{"formula": "KS", "sg": "P6_3/mmc", "xc": "PET-OMat-S (machine-learned potential)", "lowest optical phonon frequency at Γ (imaginary shown as negative) [cm^-1]": 35.61}
{"formula": "Co4NiTa", "sg": "F-43m", "xc": "r2SCAN meta-GGA", "remark": "doubtful", "lowest optical phonon frequency at Γ (imaginary shown as negative) [cm^-1]": 94.16}